formula; space group; system; method; remark; result
the aqueous cleavage of the Si-O bond of Si(OH)2F-OSiH3 (a cluster model of SiO2) by water; -; 1 further explicit water, in pure water, associative path; PBE0-D3(BJ)/SMD//B3LYP-D4; "this method missed its lab check; in ωB97M-V/SMD it lies below a neighboring minimum, so is no barrier from that side"; ΔG(separated reactants → Si-O cleavage TS3) at 25 °C 52.6 kJ/mol
the reaction H2* → 2 H* on Si-terminated TaSi2(10-12) precovered with 15.7 H per nm²; -; 1.53 nm² cell; optB88-vdW//rev-vdW-DF2; "the same calculation in rev-vdW-DF2 missed its lab check on clean surfaces' barriers; the surface itself rearranges; the layer rearranges into a lower form than its reference; the layer has a lower arrangement that the search missed; counts from the reactant's rearranged layer; the search may have missed a lower arrangement of the layer; DFT didn't follow the whole path"; energy barrier for the surface reaction from the adsorbed initial state 1.07 eV
polar orthorhombic Hf0.5Zr0.5O2 (space group Pca2_1) with 3.12% of the cations replaced by Y and 3.12% by P; -; zero external stress, random alloy modelled by one Hf15Zr15YPO64 SQS; r²SCAN+rVV10; -; "average low-frequency dielectric constant at constant strain 23.1; ε_aa(0) at fixed strain, a being the long axis 20.0; low-frequency dielectric constant along [010], clamped cell 24.3; clamped static relative permittivity along the polar axis c 25.1"
amorphous InGaZnO_x (In/Ga/Zn molar ratio 1/4/1); -; "Ga atom (bonded to 5 O; 2.56 Å from the defect) at interstitial H (charge -1; as a hydroxyl; nearest metals Ga at 2.4 Å, Ga at 2.6 Å, Zn at 2.7 Å, Ga at 2.8 Å and In at 3.0 Å)"; r2SCAN; "not checked against measurements; a learned potential made the glass; it may ionize in a larger cell; metals trap two of the electrons, and in HSE06 such forms are almost never as stable as charge +1; without the cell's charged background, about 0.2 eV higher per unit of positive charge; with the core hole its sign may differ"; "Ga 1s binding energy shift without final-state effects, relative to the Ga average in the defect-free film 0.38 eV; initial-state Ga 1s core-level shift (CLS) from the same atom's binding energy in the pristine structure 0.01 eV"
amorphous InGaZnO_x (In/Ga/Zn molar ratio 3/2/1); -; O atom (neighbours Zn at 1.90 Å (which has 4 O), In at 2.08 Å (5 O), In at 2.10 Å (6 O)), defect-free, melt-quenched sample 6, broadened by 1 eV, energy scale aligned to the experimental peak of ZnO; r²SCAN with a full core hole; "not checked against measurements; a learned potential made the glass"; "O K-edge XAS peak cross-section (1st of 2 peaks) 0.86 Mb; σ_peak (O K-edge, 2nd of 2 peaks) 0.95 Mb"
SiGe (F-43m) with Cd on 1.56% of the Ge sites (3.7×10²⁰ cm⁻³); -; ordered alloy, periodic array of neutral dopants, at the undoped r2SCAN lattice, no spin-orbit coupling; LAK on r²SCAN geometries; "not checked against measurements; its carriers are neither clearly free nor bound"; "height of the L valley above the bottom of the conduction band in the pure host 0.451 eV; doping-induced shift of the L valley relative to the conduction band edge -0.007 eV"
Ta_Al at the Σ3 (111)[1-10] STGB in CsCl-type NiAl; -; one impurity atom per 0.57 nm²; PBEsol; not checked against measurements; solute segregation energy to the energetically preferred site from a substitutional site in bulk NiAl (negative if bound) -0.66 eV
monoclinic ZrO2; P2_1/c; (V_O–Sr_Zr) defect complex, charge +1, spin 1/2, on the O site with 3 Zr at a mean 2.09 Å, about C1 symmetry, nucleus: Sr with 7 O at 2.29 to 3.01 Å, part of the defect, 4.24 Å from the atom with the most spin; HSE06; "this charge is never the stable one; the isotropic part lacks core polarization"; "⁸⁷Sr Fermi contact constant a -3.31 MHz; axial hyperfine constant b(⁸⁷Sr) (with A∥ = a + 2b) -1.58 MHz"
clean Rh(111) surface; -; band of the in-plane vibration of H bonded to three Rh (one mode per cell) at the reacting site before the step C5H5* + H* → CpH (earlier: CpH dissociates at a bond to H), cell area 1.0 nm²; PBEsol; not checked against measurements; absolute IR intensity A per cell (E-field perpendicular to the surface) 0.0 km/mol
Co; P6_3/mmc; free-standing (0001) slab, 0.79 nm thick,, 4-atomic-layer slab, ordered F adsorption on the top side at a coverage of 9.6 × 10¹⁴ atoms/cm², conduction along [11-20] at 300 K; PBEsol; "not checked against measurements; a lower magnetic state may have been missed"; "ballistic conductance normalised to width 9.77 G₀/nm; conductance per unit cross-section in the ballistic limit 0.955 ×10¹⁵ S/m²; bulk-normalized ballistic conductance per area 0.856; ratio of electrical conductivity to that of the bulk for a common constant relaxation time 0.748; majority-spin ballistic conductance fraction G_maj/(G_maj + G_min) 42 %; ballistic conductance relative to the clean film along the same crystal direction 0.771"
Si; -; (O_i–Al_Si) defect complex, net magnetization 0 μB (q = +1), 1 μB (q = 0); HISS; one charge is never the lowest (negative U); "mass-weighted atomic displacement between the relaxed +1 and 0 charge states 6.15 amu^½ Å; ΔR_max between charge states +1 and 0 0.63 Å"
polar orthorhombic HfO2 (space group Pca2_1) with 3.12% of the cations replaced by Ba and 6.25% by Nb; -; zero stress, one Hf29Nb2BaO64 SQS supercell, coherent switching, oxygen moving across the cation planes, Pbcm pathway; PBEsol; not checked against measurements; "polarization switching barrier 142.0 meV per formula unit; relative energy of the reversed state (initial state = 0, dopants not redistributed) -1.1 meV per formula unit; c-axis spontaneous polarization, half the polarization change on switching 67.1 μC/cm²"
reaction of the OH⁻ anion with Ti(OH)3–OTi(OH)3 (model compound for TiO2) that cleaves the Ti–O linkage in water; -; 6 more waters included explicitly, 1 mol dm⁻³ etchant, proceeds by hydrolysis; B3LYP-D4/C-PCM; "this method missed its lab check; the metal has fewer neighbors than in many solids, so may react far more easily than its film; the metal may hold too few waters; ωB97M-V's barriers on metals are below measured ones; forms with a further bridge, which can be much lower, were left out"; free energy difference at 25 °C between the two points that fix the ωB97M-V barrier (upper minus lower) 44.9 kJ/mol
gas-phase reaction between Al(C2H5)3 and atomic O yielding Al(C2H4)(C2H5)2 and OH by abstraction; -; -; CCSD(T)//ωB97X-D3(BJ); -; Δ_rH(298 K) -62.8 kJ/mol
gas-phase oxidative addition Ru(Me-amd)2(CO) + CH4 → RuH(Me-amd)2(CH3)(CO); -; Me-amd: N,N'-dimethylacetamidinate; transition-state theory with Eckart tunneling on r²SCAN-D4//ωB97X-D3(BJ); "the same calculation in ωB97M-V missed its lab check on rates; one step's saddle wasn't found in DFT; may be far slower at low pressure"; "log₁₀[k_∞(100 °C)/(cm³ molec⁻¹ s⁻¹)] -27.1; log₁₀[k_∞(200 °C)/(cm³ molec⁻¹ s⁻¹)] -24.2; log₁₀[k_∞(300 °C)/(cm³ molec⁻¹ s⁻¹)] -22.2; log₁₀[k_∞(400 °C)/(cm³ molec⁻¹ s⁻¹)] -20.8"
H transfer to the surface (SiH2I2* → SiHI2* + H*) on the Si-terminated (112) slab of tetragonal WSi2 with a preadsorbed I layer of 5.6 atoms nm⁻²; -; surface cell area 1.24 nm²; harmonic transition-state theory on RPBE//rev-vdW-DF2; "the surface itself rearranges; the layer has a lower arrangement that the search missed; the barrier may be too high, as the path starts above the reactants' lowest state; the layer rearranges into a higher form than its reference, and a lower one may exist; may include a further rebuilding of the surface; a lower path, on which other bonds change too, may exist; the reactant is unbound in this method, so this means little"; "log10 k_f(200 °C) in s⁻¹ -24.1; log10 k_f(300 °C) in s⁻¹ -17.7; log10 k_f(400 °C) in s⁻¹ -13.2"
pre-reactive complex for the protonolysis reaction Sc(NH2)Br2 + NH3 → Sc(NH2)2Br + HBr in the gas phase; -; S = 0; ωB97M-V//ωB97X-D3(BJ); not checked against measurements; enthalpy relative to the separated reactants at 298 K -136.4 kJ/mol
Si-N bond breaking by HF(aq) plus H3O⁺(aq) in SiBN modeled as a SiF3-NHBH2 cluster; -; 3 additional explicit water molecules, 1 M preassociated etchant, associative pathway; ωB97M-V/C-PCM//B3LYP-D4; "this method missed its lab check; ωB97M-V's Si-N barriers are far below those from measured etch rates"; "Gibbs free energy of activation ΔG‡ at 25 °C for the greatest climb from the reactants or any previously reached minimum 75.8 kJ/mol; log₁₀(k_TST/s⁻¹) per bond (25 °C, [preassociated etchant] = 1 M) -0.5"
CuAu-I ordered InGaAs2; P-4m2; Fe on Ga's site, net spin 5 μB at charge 0 and 4 μB at charge -1; DD-r²SCAN; such values missed their lab check; "lattice relaxation energy in charge state 0, starting from the relaxed structure of charge state -1 0.08 eV; mean number of phonons emitted (Huang–Rhys factor) on relaxing in charge state 0 from the charge -1 geometry 4.3; accepting-mode phonon energy ħΩ for charge state 0, along the 0/-1 configuration coordinate 18 meV; lattice relaxation energy in charge state -1, starting from the relaxed structure of charge state 0 0.08 eV; mean number of phonons emitted (Huang–Rhys factor) on relaxing in charge state -1 from the charge 0 geometry 4.2; accepting-mode phonon energy ħΩ for charge state -1, along the 0/-1 configuration coordinate 18 meV"
CH2/D0_23-ZrAl3(110) (Al-terminated); -; -; r²SCAN+rVV10//rev-vdW-DF2; the same calculation in rev-vdW-DF2 missed its lab check; E_form using CH4 gas and H2 gas as references 0.43 eV
a W vacancy near the interface of amorphous HfO2 on monolayer WSe2; -; 3.2 Å into the monolayer WSe2 from interface 1, at a site bonded to 6 Se, Fermi level at the VBM of monolayer WSe2, against bcc W; HISS; "one site in one model; a hybrid's energy for a metal is a doubtful reference; not checked against measurements"; defect formation energy in charge state -1 6.12 eV
amorphous InGaZnO_x (In/Ga/Zn molar ratio 2/1/3); -; "O atom (bonded to 1 In, 1 Ga and 1 Zn; 3.35 Å from the defect) at an O vacancy holding one H (charge +1; as H on metal; the missing O was bonded to 1 In and 2 Zn; nearest metals Zn at 1.8 Å, In at 2.0 Å, Zn at 2.6 Å, Zn at 3.4 Å and Zn at 3.4 Å)"; r2SCAN; "such values missed their lab check; a learned potential made the glass"; "¹⁷O quadrupole coupling C_Q (eQV_zz/h) 4.28 MHz; electric field gradient asymmetry parameter 0.62"
(101) surface of α-cristobalite SiO2 with 4.9 Q³ silanols/nm²; -; band of the umbrella of CH3 bonded to Si (2 modes per cell) at the reacting site after the step O-H* + SiMe3(OEt) → O-SiMe2(OEt)* + CH4, cell area 1.6 nm²; PBEsol; "not checked against measurements; the product may have lower forms"; absolute IR intensity A per cell (E-field perpendicular to the surface) 58 km/mol
shorted FeCAP made of (111)-oriented Pca21 ZrO2 and Ru(0001) electrodes; -; 6 cation planes thick, hcp Ru strained to fit the film, abrupt single-domain model, polarization counted from cubic fluorite, polarized from bottom to top, with one O vacancy just above cation plane 4 from the bottom (by its place in the cubic fluorite), on a site that is fourfold in the bulk, one per 46 Å², neutral cell, planes counted from the interface that the polarization points away from; r²SCAN+rVV10; not checked against measurements; "cation–anion polar displacement along the film normal in cation plane 1 0.16 Å; cation–anion polar displacement along the film normal in cation plane 2 0.19 Å; cation–anion polar displacement along the film normal in cation plane 3 0.18 Å; cation–anion polar displacement along the film normal in cation plane 4 0.18 Å; cation–anion polar displacement along the film normal in cation plane 5 0.21 Å; cation–anion polar displacement along the film normal in cation plane 6 0.26 Å"